Simulation summary

When the band of the O-H stretch of weakly hydrogen-bonded OH bonded to Si (the higher in wavenumber of 2 such; 3 modes per cell) at the reacting site before the step O-H* + Hf(OiPr)4 → O-Hf(OiPr)3* + iPrOH on α-cristobalite SiO2(101) with a single-silanol density of 4.9 nm⁻² (cell covering 1.6 square nanometres) is calculated with rev-vdW-DF2 (remark: such values missed their lab check in r2SCAN+rVV10), the intensity-weighted centroid of the harmonic frequencies is 3622 cm⁻¹.

We ran DFT (r2SCAN) on Au on Si's site next to Ga on Si's site in diamond cubic Si [Fd-3m] (net spin 1 μB at charge -1 and 0 μB at charge -2) (remark: one charge would lose its carrier to a band) and found that its ΔQ (-1/-2) is 2.10 amu^½ Å and its maximum atomic displacement between charge states -1 and -2 is 0.10 Å.

We ran DFT (r2SCAN) on an O atom (bonded to 3 In; 3.66 Å from the defect) at interstitial H (charge +1; as a hydroxyl; nearest metals In at 2.7 Å, In at 2.8 Å, Zn at 2.8 Å, In at 2.9 Å and In at 3.1 Å) in amorphous ternary oxide containing indium and zinc in a mole ratio of 2 to 1 (remark: such values missed their lab check; a learned potential made the glass) and found that its C_Q (e²qQ/h) of ¹⁷O is 4.06 MHz and its ηQ is 0.45.

We ran RPBE + Boltzmann transport on HfAu3 [Pmmn] (with the a axis shorter than b) (remark: the same calculation in r2SCAN missed its lab check) and found that its electron-phonon resistivity at 295 K along [100] is 24.3 micro-ohm cm, its phonon-limited electrical resistivity along b at 295 K is 15.7 micro-ohm cm, its c-axis phonon-limited resistivity at 295 K is 36.3 micro-ohm cm and its phonon-limited electrical resistivity at 295 K, averaged over directions is 22.7 micro-ohm cm.

When the reaction O(surface) + F2(g) → 2 F(surface) + 1/2 O2(g) on restructured pre-fluorinated w-ZnO(10-10) carrying F, after O-to-F exchange of 2.2 O nm⁻² at 2 F per O removed (simulation cell with a 1.34 nm² cross-section parallel to the surface) is calculated with r²SCAN+rVV10 (remark: not checked against measurements; a rebuilt layer, which a real surface needn't reach), the mean energy of reaction for building up this coverage from zero is -4.30 eV.

When an ordered monolayer of the thiol C4H10S (R-SH → RS* + H*, R = butyl, H* on a surface anion) on pristine (110) surface of rutile GeO2 (coverage 3.74 molecules nm⁻², 2 per surface cell) is calculated with r²SCAN+rVV10 on rev-vdW-DF2 geometries (remark: this kind of calculation missed its lab check; sensitive to the slab's thickness; such changes were mostly too negative), the work function shift ΔΦ on coating (vacuum-level step, excluding band bending) is -1.90 eV.

When oxygen vacancy with incorporated fluorine near the interface between amorphous HfO2 and the amorphous SiO2 beneath it (1.5 Å from interface 1 on the amorphous SiO2 side) is calculated with hybrid DFT (HSE06) (remark: one site in one model; this method missed its lab check), the isotropic Hf-177 hyperfine coupling constant of the atom with the largest spin density, charge state 0 is 319.4 MHz.

When the dissociation of adsorbed Ti(CH3) into adsorbed Ti(CH2) and H on the Si/Ti-terminated Ti5Si3(0001) surface is calculated with RPBE//rev-vdW-DF2 (remark: this method puts whole depositions too far uphill; the program warned about an electronic state), the surface reaction energy ΔE, each adsorbate in its own cell is -0.61 eV.

When the recoil ejection of HfF from the surface of surface of amorphous HfO2, initially bare, where 10.0 O per nm² are each replaced by 2 F (outward-normal kick to the whole HfF group incl. shared ligands, 3 Hf-O, 2 Hf-F and 1 F-Hf bonds to the surface, Hf 3.39 Å below the highest atom, 1.19 nm² cell, 0 K, one trajectory, 18.36 eV recoil, departing fragment = kicked atoms plus ligands that stayed on them, minus any that broke away) is calculated with r²SCAN molecular dynamics (remark: may be off, as the trajectory didn't conserve energy well; a learned potential made the glass), the elevation gain of the departing fragment at 13.82 fs is 0.57 Å, the elevation gain of the departing fragment at 25.42 fs is 1.01 Å, the elevation gain of the departing fragment at 41.31 fs is 1.53 Å, the elevation gain of the departing fragment at 60.59 fs is 2.05 Å, the elevation gain of the departing fragment at 80.94 fs is 2.56 Å and the elevation gain of the departing fragment at 102.47 fs is 3.04 Å.

When a surface Si atom (bonded to 2 Si and 4 Ti, and to Ge of the adsorbate; level with the adsorbate-free surface's top heavy atom; one of 2 alike) beside reacted GeCl4 (split into Ge (on Si) and 4 × Cl (on Ti)) on bare C54-phase TiSi2(001) (θ = 0.64 nm⁻²) is calculated with PBEsol ΔSCF on r²SCAN+rVV10 geometries (remark: its lab check passed, but had no case like this; the thin slab distorts; the surface is metastable, as it has a lower form; other products may be lower), the Si 2p3/2 core-level binding energy relative to EF (calibrated against one experimental peak) is 99.41 eV and the Si 2p3/2 relative binding energy (substrate line set to zero) is 0.25 eV.

When the reaction CH3(g) + H* → CH4(g) (abstraction by a radical) at a surface N adatom on H-covered AlN(0001)-2×2 with N adatoms (1.00 nm² cell) is calculated with rev-vdW-DF2//r²SCAN+rVV10 (remark: r2SCAN+rVV10 missed its lab check on barriers; a higher saddle may lie on the way; the barrier may be largely the molecule's release from another site), the ETS relative to separated reactants is 0.30 eV and the activation energy of the reverse reaction starting from the adsorbed products is 0.11 eV.

We ran r²SCAN on HSE06 geometries on As on N's site next to Li on Ga's site in wurtzite GaN [P63mc] (charge -1, spin 1/2, about C3v symmetry, nucleus: N with 3 Ga at 1.89 to 1.90 Å and 1 Li at 1.96 Å, 3.05 Å from the atom with the most spin, mean of 3 alike) (remark: in a test radical the isotropic part was over 25% off the all-electron value) and found that its isotropic hyperfine parameter A_iso of ¹⁴N is 16.1 MHz and its nitrogen-14 anisotropic hyperfine parameter (A∥ − a)/2 is 4.93 MHz.

We ran r²SCAN molecular dynamics on the recoil ejection of Mg from the surface of fluorinated MgO(111), with 13.1 bridging F per nm² (kick along the outward normal to the Mg atom, which has 3 Mg-O and 3 Mg-F bonds to the surface and lies 0.96 Å below the highest atom, 0.91 nm² cell at 0 K, one trajectory after a recoil of 16.58 eV) and found that its Mg restoring force (t = 4.75 fs) is 3.32 eV/Å, its Mg restoring force (t = 9.74 fs) is 1.48 eV/Å, its Mg restoring force (t = 14.03 fs) is 1.44 eV/Å, its Mg restoring force (t = 19.34 fs) is 3.76 eV/Å, its Mg restoring force (t = 24.07 fs) is 4.89 eV/Å and its Mg restoring force (t = 30.46 fs) is 4.81 eV/Å.

We ran PBE0-D3(BJ) on r²SCAN+rVV10 geometries on the reaction Si-N + HCl → Si-Cl + H-N of one molecule with one Si-N bond in silicon-rich amorphous SiN:H containing 13 at.% hydrogen (modeled as Si52N56H16) (one representative bond, length 1.75 Å, reacting Si center with 1 H and 3 N neighbors, departing N with 3 Si at 108° and 133° relative to the bond) (remark: not checked against measurements; the glass is a bond-switching model) and found that its insertion energy of the intact molecule from the gas phase to a site beside the bond in the empty glass is 0.99 eV.

When a ZrSSe (S-Zr-Se from the bottom) on PtSe2 bilayer as its top layer slides from the AbC AbC into the AbC BcA stacking (atomic planes listed from the bottom, A/B/C for anions, layers strained to share one in-plane unit cell) is calculated with optB86b-vdW (remark: not checked against measurements), the in-plane lattice parameter a is 3.709 Å, the change in the potential step ΔV = V(vacuum above) − V(vacuum below) is -105.6 mV and the switchable 2D polarization (half the absolute change in out-of-plane dipole moment per unit area) is 0.468 pC/m.

When c-Ge (Fd-3m) at a substitutional Zn doping level of 3.4×10²⁰ cm⁻³ (atomic fraction 0.781%) (periodic dopants in charge state q = 0, undoped lattice parameters from r2SCAN, w/o SOC, CB edge taken as Ec(L)) is calculated with DFT (r2SCAN) (remark: not checked against measurements), the Ev(doped) − Ev(undoped) for the lowest sublevel of the split edge is -0.495 eV, the spectral weight (SW) of the lowest of the levels split from the top of the valence band is 10 %, the doping-induced shift of the second-lowest sublevel of the split valence band edge is 0.127 eV and the spectral weight of the second-lowest VBM-derived level is 89 %.

We ran PW6B95-D3(BJ)//ωB97X-D3(BJ) on the homogeneous gas-phase step Al(N(CH3)2)3 + H ⟶ H2 + Al(CH3NCH2)(N(CH3)2)2 (remark: the same calculation in ωB97M-V missed its lab check on activation energies) and found that its enthalpy of the doublet transition state relative to the separated reactants at 298 K is -0.2 kJ/mol.

We ran harmonic transition-state theory on r²SCAN+rVV10//rev-vdW-DF2 on the reaction RhCl(PF3)2* → Rh(PF3)2* + Cl* on Rh(111) precovered with 15.9 Zn per nm² (1.57 nm² cell) (remark: the same calculation in rev-vdW-DF2 missed its lab check on clean surfaces' barriers; it may split as it lands; the slab's lower magnetic state isn't used; may be too fast, as any rise to the separated fragments isn't counted) and found that its log10(k1/s⁻¹), forward step, T = 200 °C is 11.9, its log10(k1/s⁻¹), forward step, T = 300 °C is 12.0 and its log10(k1/s⁻¹), forward step, T = 400 °C is 12.1.

We ran ωB97M-V/SMD//B3LYP-D4 on the reaction GeH2(GeH3)-GeH3 + OH⁻ (Ge-Ge cleavage, aqueous, Ge cluster model) (reactants plus 4 explicit H2O, etchant conc. 1 M, direct non-adduct route) (remark: this method missed its lab check) and found that its ΔG(separated reactants → reactant complex) at 25 °C is 27.0 kJ/mol, its Gibbs energy at 25 °C of transition state 1 (Ge–O formation with Ge–Ge scission) with respect to the infinitely separated reactants is 96.3 kJ/mol, its relative free energy of the post-cleavage intermediate carrying a new group on its center (25 °C, sum of isolated reactants set to zero) is 82.7 kJ/mol, its Gibbs free energy change from the isolated reactants to the second transition state (hydrogen transfer) at 25 °C is 109.4 kJ/mol and its relative free energy of the product complex (PC) at 25 °C, with the sum of the isolated reactants set to zero is 34.1 kJ/mol.

We ran ωB97X-D3(BJ) on the reaction of SiH3N(CH3)2 with HBr to form SiH2BrN(CH3)2 and H2 in the gas phase and found that its ΔS‡ (298 K, 1 bar, singlet path, vs. separated reactants) is -148.3 J/(mol K) and its vibrational zero-point component of Δ‡H on the singlet PES referenced to the separated reactants is 6.1 kJ/mol.

When Pb_Mo in free-standing monolayer 2H-MoS2 is calculated with dielectric-dependent range-separated hybrid r²SCAN (remark: such values missed their lab check), the transition level ε(2−/1−) measured from the VBM is 2.41 eV, the transition level ε(2−/1−) measured down from the CBM is 0.34 eV and the vacuum-aligned ε(-1/-2) is -4.25 eV.

When WOCl4 adsorbed on the clean Si-Co-Si-terminated CoSi2(111) surface (molecular adsorption, coverage 0.91 nm⁻²) is calculated with r²SCAN+rVV10 (remark: partly dissociated, with a bond stretched by over 18%; at best metastable, as a reacted form is lower in r2SCAN+rVV10), the net Bader charge of the adsorbate is -1.85 e and the adsorbate-induced work-function shift, Δφ is 0.07 eV.

We ran DFT (r2SCAN) on an O atom (bonded to 1 In and 3 Zn; 3.28 Å from the defect) at interstitial H (charge +1; as a hydroxyl; nearest metals Zn at 2.3 Å, Zn at 2.3 Å, Zn at 2.6 Å, Zn at 2.6 Å and Zn at 2.7 Å) in amorphous In-Zn oxide (In:Zn = 1:5) (remark: such values missed their lab check; a learned potential made the glass) and found that its C_Q (e²qQ/h) of ¹⁷O is -2.92 MHz and its ηQ is 0.08.

We ran RPBE//rev-vdW-DF2 on the reaction HCOOH* → COOH* + H* on Ru(10-15) precovered with 0.6 cymene per nm² (1.69 nm² cell, cymene: p-cymene) (remark: the search may have missed a lower arrangement of the layer; the clean surface was searched harder than the layer; the clean surface's value is doubtful; the clean surface's cell may differ in width) and found that its transition-state energy relative to that on the clean surface, both referenced to the gas phase is 0.22 eV.

When dissociation of adsorbed SiF3I into SiF3* and I* on Si-terminated Mo5Si3(110) is calculated with rev-vdW-DF2 (remark: not checked against measurements), the surface reaction energy ΔE, each adsorbate in its own cell is -1.86 eV.

We ran hybrid DFT (HSE06) on antisite gallium on the phosphorus sublattice in zinc-blende GaP (charge 0, spin 1, about C3v symmetry, nucleus: Ga with 4 Ga at 2.35 to 2.50 Å, part of the defect and with the most spin) (remark: the ground state is unsure; the isotropic part lacks core polarization) and found that its isotropic hyperfine parameter a(⁶⁹Ga) is -93.3 MHz and its axial hyperfine coupling constant b of ⁶⁹Ga (with A∥ = a + 2b) is -46.0 MHz.

When interstitial nitrogen in InGaZnO4 [P2/m] (Ga and Zn ordered in rows, charge 0, spin 1/2, about Cs symmetry, nucleus: Ga with 1 N at 1.91 Å and 4 O at 1.93 to 1.94 Å, 1.91 Å from the atom with the most spin) is calculated with r²SCAN on HSE06 geometries (remark: the isotropic part lacks core polarization; in a test radical the isotropic part was over 25% off the all-electron value), the isotropic hyperfine parameter a(⁶⁹Ga) is -126 MHz and the axial hyperfine coupling constant b of ⁶⁹Ga (with A∥ = a + 2b) is 2.46 MHz.

We ran r²SCAN+rVV10 on the reaction Sc(HCOO)2* + F* + HCOOH(g) → Sc(HCOO)3* + HF(g) at a top Sc atom (originally bonded to 6 F) on six-coordinated surface site of ScF3(100) (simulation cell with a 1.62 nm² cross-section parallel to the surface) (remark: not checked against measurements; a state may be metastable) and found that its ΔE_rxn for the ligand-uptake step is 0.09 eV.

When Hf at the Cu(111)/3C-SiC(111) coincidence interface with Si-terminated SiC (solute coverage 1 atom per 0.72 nm², 13:9 coincidence cell, 13.9° rotation, SiC strained -1.4% and -1.4%) is calculated with RPBE (remark: the same calculation in r2SCAN missed its lab check; an idealized interface, with no sites tried inside the SiC; the conductor would break within itself first), the Δ(2γ_int) per solute atom in the Rice-Wang model, solute on the Cu fracture surface (negative = embrittling) is 0.68 eV.

We ran RPBE//rev-vdW-DF2 on adsorbed COOH on Mo(110) with preadsorbed (CH3)3CN at 1.7 per nm² (1.75 nm² of surface per periodic cell) (remark: the same calculation in rev-vdW-DF2 missed its lab check on clean surfaces) and found that its formation energy relative to H2O(g), CH4(g) and H2(g) is 1.44 eV.

We ran r²SCAN on HSE06 geometries on titanium replacing lanthanum in hexagonal La2O3 (charge +2, spin 1/2, about Cs symmetry, nucleus: O with 5 La at 2.67 to 2.81 Å and 4 O at 2.96 to 2.97 Å, with the most spin) (remark: in a test radical the isotropic part was over 25% off the all-electron value) and found that its isotropic hyperfine interaction with the oxygen-17 nucleus is -88.4 MHz and its ¹⁷O dipolar hyperfine coupling T (A∥ = a_iso + 2T) is -116 MHz.

We ran DFT (r2SCAN) on a perfect crystal of fcc Cu (pulled normal to (513) at 0 K with the lateral lattice held and no shear, in its smallest cell, which allows no slip, tension positive) and found that its σn at ε = 0% is 0.0 GPa, its σn at ε = 3% is 6.1 GPa, its σn at ε = 6% is 11.0 GPa, its σn at ε = 9% is 14.9 GPa, its σn at ε = 12% is 17.7 GPa and its σn at ε = 15% is 19.4 GPa.